Simulation summary

Co (0001), bare, reaction MoCl5 → MoCl4* + Cl* at a full inhibitor layer of (dimethylamino)trimethylsilane (bound by SiMe3(NMe2) → SiC5H14N* + ½ H2; 2.0 per nm²), 1.47 nm² cell by r²SCAN+rVV10 (remark: an unconfirmed saddle; the inhibitors move aside, over an unknown barrier) => reacting Mo–Cl bond distance at the saddle point 3.41 Å, reacting Mo–Co bond distance at the saddle point 2.79 Å, reacting Cl–Co bond distance at the saddle point 2.31 Å
interstitial O near the SiO2/Si(110) interface, 2.0 Å into the Si from interface 1, bonded to 2 Si at charge 0 by HISS (remark: one site in one model; shallow levels aren't counted) => equilibrium charge state for any Fermi level position in the Si gap 0.00 e
Ga1 In1 O4 Zn1 (space group R3m), Ti_i, in the growth that favours it most, with chemical potentials relative to the elements of -3.92 eV for Ti by r²SCAN with HSE06 band edges + a polaron self-interaction correction (remark: a lower state may be missing; not checked against measurements) => defect formation energy ΔHD,q (q = +3, EF = EV) -5.02 eV
zinc-blende AlAs (space group F-43m), C on Al's site by HSE06 hybrid DFT (remark: this method missed its lab check on levels) => 0–0 transition energy for hole capture starting from charge state 0 1.35 eV, relaxation energy E_rel (hole capture, initial charge 0) 0.21 eV, mean phonon energy Eph for capture of a hole by the 0 charge state 38 meV, lower limit of the Huang-Rhys parameter for hole capture at q = 0 5.7, classical nonradiative hole-trapping barrier (defect charge 0 before capture) 1.50 eV, peak photon energy emitted if hole capture by the 0 charge state is radiative 1.13 eV
third intermediate in the aqueous cleavage of the Si-N bond of SiF3-N(SiH3)2 (a cluster model of silicon nitride) by water (helped by NH4⁺), 3 further explicit waters, etchant at 1 mol/L, associative path; at this point: adduct by B3LYP-D4/C-PCM => internuclear distance of the scissile Si–N bond to the leaving group 1.983 Å, d(Si–O) of the new bond 1.644 Å, entering group–reaction centre–leaving group bond angle 88 °
bare bixbyite In2O3(111), reaction InCl3* + PEt3(g) → InCl3(PEt3)* at a top In atom (originally bonded to 5 O), 1.78 nm² cell by RPBE//r²SCAN+rVV10 (remark: not checked against measurements; a state may be metastable; the last uptake includes an O atom's return to its site) => reaction energy of the ligand's uptake -0.88 eV
amorphous indium-gallium oxide (1:2 In:Ga), O atom (bonded to 1 In and 2 Ga; 2.95 Å from the defect) at interstitial H (charge -1; as H on metal; nearest metals In at 1.8 Å, Ga at 2.1 Å, Ga at 3.1 Å, Ga at 3.4 Å and Ga at 3.7 Å) by r2SCAN meta-GGA (remark: not checked against measurements; a learned potential made the glass; usually not the lowest form at this charge; without the cell's charged background, about 0.2 eV higher per unit of positive charge; with the core hole its sign may differ) => O 1s BE shift (initial state only) vs. mean O BE of the defect-free film -0.53 eV, initial-state chemical shift of the O 1s XPS binding energy from the same atom's defect-free value -0.51 eV
amorphous oxide with a metal composition of In:Ga:Zn = 2:1:1, In atom (bonded to 5 O; to 6 O without the defect; 2.60 Å from the defect) at an O vacancy holding one H (charge -1; as H on metal; the missing O was bonded to 3 In and 1 Zn; nearest metals Ga at 1.6 Å, In at 1.7 Å, In at 2.4 Å, Zn at 3.0 Å and In at 3.6 Å) by LAK on r²SCAN geometries (remark: such values missed their lab check, which had only other elements; a learned potential made the glass; metals trap two of the electrons, and in HSE06 such forms are almost never as stable as charge +1; the sign means little, as η is near 1) => C_Q (e²qQ/h) of ¹¹⁵In -188 MHz
interstitial H in amorphous In-Zn-O with an In/Zn atomic ratio of 1/2 by HSE06 (relaxed in HSE06) (remark: a learned potential made the glass; not checked against measurements; the RPA puts such levels lower in energy; some of its traps are shallow in r2SCAN, and may ionise in a larger cell) => sample-to-sample standard deviation of the +1/-1 charge-state transition level, between the ground-state sites of each charge 0.10 eV
bare amorphous HfO2, reaction [C4H9S]* + MoCl5 → Cl* + [C4H9S]MoCl4 at a full inhibitor layer of butanethiol (bound by BuSH → C4H9S* + H*; 0.8 per nm²), 1.19 nm² cell, gas at 10 Pa by transition-state theory on r²SCAN+rVV10 (remark: not checked against measurements; one patch of a glass that a learned potential made; with estimated vibrations) => log10 of the site-normalised net rate (s⁻¹) at 250 °C, parallel reactions not considered -0.2, log10 of the site-normalised net rate (s⁻¹) at 400 °C, parallel reactions not considered 2.8, log10 of the site-normalised net rate (s⁻¹) at 550 °C, parallel reactions not considered 4.0
Σ5 (310)[001] symmetric tilt grain boundary in rock-salt TaC by GGA-PBEsol (remark: not checked against measurements) => work of separation (W_sep) 2.51 J m⁻²
Si2 Ta1 (space group P6222), randomly distributed Ta vacancies, 12.2 per 100 lattice sites, or 37% of the Ta sites by GGA-PBEsol => rms displacement u_rms of atoms from their lattice sites 0.23 Å, largest principal strain against the perfect crystal at equal volume (in any cell, uncertain by up to 2 points) 1.8 %